Computed values

Within HSEsol, Fe_{Ta} in rock salt tantalum carbide (site fraction 1/16) is found to have a density of states N(E) averaged over approximately E_F ± 0.4 eV of 0.281 states/eV per atom, a near-E_F spin polarization of 0.61 % and a maximum local spin moment of 3.672 Bohr magnetons.
The (110) surface plane of tetragonal BeGeSb2 [I-42d] (10.3 Å thin film) was studied in r2SCAN+D3(BJ), where its surface energy σ equals 0.92 J m⁻².
Within r²SCAN, the (100) surface plane of tetragonal YRhNiB2C [I-4m2] (3.6 Å thin film) is found to have an average nearest-neighbour interatomic distance of 1.810 Å, a slab thickness between the outermost nuclei of 2.051 Å and a min. internuclear distance of 1.475 Å.
Bi_{Pb} (site 1 of 5) in monoclinic Pb5Sn2S5Se2 [Cm] (site fraction 1/15) was studied in HSE, where its substitution energy E_sub equals 1.10 eV.